Simulation summary

crystal & space group & case & method & remark & result \\
\hline
Ar + Fe system (two neutral atoms in free space) & - & lowest electronic state found, classical scattering by the repulsive part of the potential, by centre-of-mass energy & scalar-relativistic Hartree-Fock & not checked against measurements & diffusion cross section at 100 eV 3.29 Å²; diffusion cross section at 300 eV 1.84 Å²; diffusion cross section at 1000 eV 0.954 Å²; diffusion cross section at 3000 eV 0.449 Å² \\
an isolated pair of neutral Co and Hg atoms & - & lowest electronic state found, head-on collision, by centre-of-mass energy & scalar-relativistic ωB97M-V & not checked against measurements & turning-point distance for a collision energy of 1 eV 2.173 Å; turning-point distance for a collision energy of 3 eV 1.953 Å; turning-point distance for a collision energy of 10 eV 1.685 Å; turning-point distance for a collision energy of 30 eV 1.423 Å; turning-point distance for a collision energy of 100 eV 1.131 Å; turning-point distance for a collision energy of 300 eV 0.884 Å \\
MoO(OH) adsorbed on Mo(111) & - & - & r²SCAN+rVV10//rev-vdW-DF2 & the same calculation in rev-vdW-DF2 missed its lab check & ΔE$_f$ (vs. Mo(s), H$_2$O(g), H$_2$(g)) -3.19 eV \\
t-Hf$_{0.5}$Zr$_{0.5}$O$_2$ (space group P42/nmc) co-doped with 6.25% Y and 6.25% Sc on cation sites plus 3.12% compensating V_O per O site & - & stress-free, one quasi-random Hf14Zr14Y2Sc2O62 cell & r²SCAN+rVV10 & the tetragonal cell is distorted, and is tetragonal only on average & average Bader charge of Y 2.26 e; average Bader charge of Hf 2.73 e; average Bader charge of Zr 2.69 e; average Bader charge of Sc 2.13 e; average Bader charge of O -1.37 e \\
amorphous Al2O3 on amorphous SiO2 & - & Al atom (bonded to 4 O at 1.72 to 1.88 Å; 3.9 Å from the defect's centre; 4.7 Å into the amorphous Al2O3 from the interface) at interstitial H (charge +1; 5.1 Å into the amorphous Al2O3 from the interface) in a stack & DFT-HSE06 & one small model of the interface; includes a wider rearrangement of the stack & ground-state intrinsic atomic orbital (IAO) charge on the aluminum atom 1.38 e \\
perovskite polymorph of NaTaO$_3$ & - & (001) film at -1% biaxial strain, space group Pnma, pseudocubic axes a ≤ b & DFT (LDA) & not checked against measurements & a 3.808 Å; lattice parameter b 3.808 Å; c 3.872 Å; cell volume divided by the number of formula units 56.15 Å³; ⟨B–X–B⟩ angle (B = octahedral cation, X = bridging anion) 153.9 deg \\
monoclinic ZnGaInO$_4$ & P2/m & Fe at the Ga position (Fe$_{\mathrm{Ga}}$), Ga and Zn ordered in rows, charge 0, spin 5/2, about Cs symmetry, nucleus: O with 1 Ga at 1.87 Å, 2 Zn at 1.98 Å and 1 Fe at 2.17 Å, 2.17 Å from the atom with the most spin & DD-PBE0 on HSE06 geometries & - & ¹⁷O A$_{iso}$ -7.41 MHz; axial component of the ¹⁷O hyperfine tensor, (A∥ − A$_{iso}$)/2 -2.79 MHz; Voronoi spin population of the atom 0.067 electrons \\
electron-induced loss of a singly charged iodine cation from gas-phase ReI$_4$ leaving neutral ReI$_3$ and 2 free electrons & - & - & PBE0-D3(BJ)//ωB97X-D3(BJ) & not checked against measurements; includes a large, rough spin-orbit shift & 0 K thermochemical threshold energy 12.61 eV \\
Me2AlCl adsorbed on the Ge(100)-(2×1) surface with each dimer atom capped by one H & - & coverage 0.78 per nm², intact & RPA+rSE@PBEsol//r²SCAN+rVV10 & not checked against measurements; counts from the monomer, though the vapour can be largely dimers & E$_{ads}$ (negative for stable adsorption) -0.70 eV \\
sphalerite zinc monoselenide & - & boron substitutional on zinc, 1×10²⁰ cm⁻³ of defects in the +1 charge state, neglecting phonon-carrier scattering & HSE06 (partly with r²SCAN force constants) + T-matrix and Boltzmann transport & the same calculation in r2SCAN missed its lab check on dopants that give free carriers; the defect's scattering is probably a little low & κ$_{lat}$ at 300 K with the defect modeled as a pure force-constant perturbation 14.1 W m-1 K-1 \\
a-SiO$_2$ with a surface OH coverage of 4.1 per nm² & - & trichloro(cyclopentadienyl)hafnium adsorbed on a full inhibitor layer of bis(dimethylamino)dimethylsilane (bound by SiMe2(NMe2)2 + H* → SiC4H12N* + C2H7N; 2.1 per nm²), 1.45 nm² cell & optB88-vdW//r²SCAN+rVV10 & not checked against measurements; one patch of a glass that a learned potential made; the slab has a lower form & adsorption energy for molecular (undissociated) adsorption, negative if favourable -1.00 eV \\
shorted MFM capacitor with a Pca21 HfO$_2$(001) ferroelectric layer and SrVO$_3$(001) electrodes (VO$_2$ termination) & - & 8 cation planes thick, cubic perovskite SrVO3 strained to fit the film, abrupt single-domain model, polarization counted from cubic fluorite & LDA on r²SCAN+rVV10 geometries & the same calculation in HSE06 missed its lab check; the electrode is strained by up to 7.2%; an electrode reconstructed; sensitive to spin & n-type Schottky barrier with polarisation pointing away from the interface 2.14 eV; electron barrier Φ$_e$ at the interface with positive bound polarization charge 2.70 eV; E$_F$ − E$_V$ at the interface that the polarisation points away from 2.20 eV; hole Schottky barrier height with polarization pointing toward the interface 1.64 eV \\
gas-phase reaction SnCl4(NH3) → SnCl4 + NH3 & - & - & a collision-limit estimate on ωB97M(2)//PBE0-D3(BJ) & not checked against measurements & log10(k∞,max/s⁻¹) at 200 °C 10.4; log10(k∞,max/s⁻¹) at 300 °C 11.5; log10(k∞,max/s⁻¹) at 400 °C 12.2 \\
gas-phase dissociative electron attachment e⁻ + InMe(OMe)2 → In(OMe)2⁻ + CH3 & - & - & ωB97M-V//ωB97X-D3(BJ) & not checked against measurements & 0 K thermochemical threshold energy 0.07 eV \\
tetragonal Pt$_2$Si & I4/mmm & randomly located platinum vacancy defects (V_Pt), 6.1 per 100 lattice sites, or 9% of the Pt sites & DFT-PBEsol & even the perfect host changes shape in PBEsol, so it may not keep this structure & ρ 14.2 g/cc; volume change relative to the perfect crystal with the same number of lattice sites (uncertainty at least 0.5 percentage points) -2.4 % \\
gaseous BMe(NH3) & - & name: ammine(methyl)boron & ωB97M-V//ωB97X-D3(BJ) & - & weight of B-centered 2p orbitals in the vertical-ionization hole orbital 43 %; weight of B-centered 2s orbitals in the vertical-ionization hole orbital 34 %; weight of H-centered 1s orbitals in the vertical-ionization hole orbital 10 %; ionized-orbital character not attributable to occupied free-atom shells (vertical ionization) 7 %; hole-orbital RMS radius (vertical ionisation) 1.6 Å \\
amorphous ternary oxide containing gallium and zinc in a mole ratio of 2 to 1 & - & Ga atom (neighbours O at 1.85, 1.85, 1.86 and 1.87 Å; nearest metal Zn at 2.82 Å; 7.81 Å from the defect) at an O vacancy holding one H (charge 0; as H on metal; the missing O was bonded to 2 Ga and 1 Zn; nearest metals Ga at 1.9 Å, Ga at 2.0 Å, Zn at 2.1 Å, Ga at 2.6 Å and Zn at 3.1 Å) & LAK on r²SCAN geometries & not checked against measurements; a learned potential made the glass; the isotropic part lacks core polarization; this form is never the stable one in HSE06 & ⁶⁹Ga isotropic hyperfine coupling constant 85.7 MHz; principal value of A(⁶⁹Ga) with the smallest magnitude 81.9 MHz; principal ⁶⁹Ga hyperfine coupling constant of intermediate magnitude 82.2 MHz; principal ⁶⁹Ga hyperfine coupling constant of largest magnitude 92.8 MHz \\
cyclopentadiene (C5H6) on the mixed Si/Ti termination of Ti$_5$Si$_3$(0001) & - & - & optB88-vdW//rev-vdW-DF2 & the same calculation in rev-vdW-DF2 missed its lab check on binding energies; the program warned about an electronic state & ΔG$_{ads}$ (harmonic approximation, 200 °C, 10 Pa) -0.77 eV; ΔG$_{ads}$ (harmonic approximation, 300 °C, 10 Pa) -0.49 eV; ΔG$_{ads}$ (harmonic approximation, 400 °C, 10 Pa) -0.22 eV \\
a stack of MoSe2, WSe2 and MoSe2 (bottom to top) in AbA BcB CaC stacking & - & sites lettered from the bottom, anions in capitals, strained to a common lattice & optB86b-vdW & not checked against measurements & lattice const. 3.293 Å; layer-layer binding energy per vdW interface 24.79 meV/Å²; electrostatic potential difference (vacuum above minus vacuum below) -102.3 mV; 2D sheet polarization normal to the plane (positive toward the top) -0.906 pC/m \\
amorphous ternary oxide containing gallium and zinc in a mole ratio of 5 to 1 & - & O atom (neighbours Ga at 1.84 Å (which has 4 O), Ga at 1.87 Å (5 O), Ga at 1.94 Å (3 O); 2.93 Å from the defect) at an O vacancy (charge +1; the missing O was bonded to 3 Ga; nearest metals Ga at 1.6 Å, Ga at 2.0 Å, Ga at 2.1 Å, Zn at 3.1 Å and Ga at 3.1 Å) & HSE06 on r²SCAN geometries & a learned potential made the glass; this form is never the stable one in HSE06 & s-channel spin population in the atom's projector augmented-wave sphere 0.009 electrons; α minus β p-electron population in the atom's PAW sphere 0.041 electrons \\
an adlayer of tmm on Al/Ru-terminated RuAl(110) & - & 1.01 nm² cell, tmm: trimethylenemethane & optB88-vdW//rev-vdW-DF2 & not checked against measurements & mean formation energy per adsorbate at 1.0 per nm², against CH$_4$(g) and H$_2$(g) 2.81 eV; mean formation energy per adsorbate at 2.0 per nm², against CH$_4$(g) and H$_2$(g) 2.87 eV; mean formation energy per adsorbate at 3.0 per nm², against CH$_4$(g) and H$_2$(g) 3.00 eV; mean formation energy per adsorbate at 3.9 per nm², against CH$_4$(g) and H$_2$(g) 3.36 eV \\
the gas-phase ligand exchange TaCl5 + Zn(C2H5)2 → Ta(C2H5)Cl4 + Zn(C2H5)Cl & - & - & ωB97M-V//ωB97X-D3(BJ) & not checked against measurements & heat of reaction ΔH at 298 K -47.0 kJ mol⁻¹; reaction Gibbs energy Δ$_r$G at 100 °C and 1 bar -48.8 kJ mol⁻¹; reaction Gibbs energy Δ$_r$G at 200 °C and 1 bar -49.5 kJ mol⁻¹; reaction Gibbs energy Δ$_r$G at 300 °C and 1 bar -50.2 kJ mol⁻¹; reaction Gibbs energy Δ$_r$G at 400 °C and 1 bar -50.8 kJ mol⁻¹ \\
bare Cu(111) & - & reaction MoO2Cl2 → MoO2Cl* + Cl* at a full inhibitor layer of acetylacetone (enol) (bound by Hacac → C5H7O2* + ½ H2; 2.7 per nm²), 1.48 nm² cell & r²SCAN+rVV10 & not checked against measurements; from a constrained structure, not a true saddle; the inhibitors move aside, over an unknown barrier; the top may be a constrained point on the way into the layer & ΔE$_{TS}$ (vs. separated reactants) -0.66 eV; ΔE‡ shift of the TS level by the inhibitor (inhibited − uninhibited, best site on each) 0.71 eV \\
Ir(CH$_2$CHCH$_2$)$_3$/H$_2$O thermal ALD process for Ir on Ir(211) & - & doses: 10 Pa for 2 s then 100 Pa for 10 s, with 5 s purges & a mean-field microkinetic model on rev-vdW-DF2 (worse than guessing on published processes) & this model missed its lab check; every site acts as a step edge in the model; the precursor already loosens a ligand as it lands; the model has no sink for the precursor's carbon, so any that stays limits growth; self-limited growth; growth that counts as self-limited may still rise with the dose & net Ir growth per cycle at 300 °C 13 atoms/nm² \\
NO adlayer on the Al/Rh-terminated RhAl(110) surface & - & 1.01 nm² cell & RPBE//rev-vdW-DF2 & not checked against measurements; lies above a mixture of thinner and denser layers in rev-vdW-DF2 & mean adsorption energy (per adsorbate, negative for favorable adsorption) at a surface density of 8.9 nm⁻² -0.82 eV; mean adsorption energy (per adsorbate, negative for favorable adsorption) at a surface density of 9.9 nm⁻² -0.78 eV \\
one V atom on freestanding single-layer h-BN with an isolated N monovacancy & - & where it lands from above, in a periodic sheet of 71 atoms & HSE06+rVV10 on r²SCAN+rVV10 geometries & - & absolute HOMO level on the vacuum scale, atom side -4.18 eV; E$_{LUMO}$ vs. vacuum level on the side with the atom -2.10 eV \\
ZrAl & Cmcm & interstitial Al & RPBE + transition-state theory with r²SCAN vibrations & the same calculation in r2SCAN missed its lab check on diffusion in compounds & log10 of the defect diffusion coefficient along the a axis in cm²/s at 300 °C -5.5 \\
fully oxygen-covered TiN(111), with the O adatoms extending the N sublattice and a third of them carrying H & - & surface O atom (bonded to 3 Ti; accepting an H bond from N; 0.1 Å below the adsorbate-free surface's top heavy atom; one of 3 alike) beside reacted Mo(NMe2)4 (turned into C8H27MoN4 (with H3 from the slab, on O)), coverage 1.08 per nm² & RPBE ΔSCF on r²SCAN+rVV10 geometries & its lab check passed, but had no case like this; an idealized termination; other products may be lower & oxygen 1s electron binding energy below the Fermi level after calibration against a single experimental peak 530.06 eV \\
perovskite BaTiO3 with 4 Ca for Ba in 8 formula units & - & one quasi-random cell, stress-free, space group Pmm2, pseudocubic axes a ≤ b ≤ c & DFT (LDA) & not checked against measurements; the perovskite cell's tilts and polarity may come from its cation order; the cell is polar, so this may be a frozen ferroelectric's response; includes local shifts around the defects & formal-charge ionic polarization 32.7 μC/cm² \\
amorphous ternary oxide containing indium and zinc in a mole ratio of 1 to 5 & - & O atom (bonded to 1 In and 3 Zn at 1.96 to 2.23 Å) (the higher in coupling of 2 such), defect-free, quenched sample 2 & HSE06 on r²SCAN geometries & such values missed their lab check; a learned potential made the glass & oxygen-17 quadrupolar coupling C_Q -3.08 MHz \\
Ru + La system (two neutral atoms in free space) & - & lowest electronic state found, classical scattering by the repulsive part of the potential, by centre-of-mass energy & scalar-relativistic r²SCAN & not checked against measurements & diffusion cross section at 100 eV 4.93 Å²; diffusion cross section at 300 eV 3.39 Å²; diffusion cross section at 1000 eV 1.97 Å²; diffusion cross section at 3000 eV 1.08 Å² \\
complexation equilibrium [Hg(H$_2$O)$_6$]²⁺ + SO$_4$²⁻ ⇌ [Hg(SO$_4$)(H$_2$O)$_5$] + H$_2$O in water & - & ligand, in any protonation state: sulfate & DLPNO-CCSD(T)/CBS//B3LYP-D4 plus ωB97M-V/SMD solvation with no outer waters & the same calculation in ωB97M-V/SMD missed its lab check; the method's mean absolute error on like measurements is 9.5 log units & log10 of the stability constant at 25 °C 12.2 \\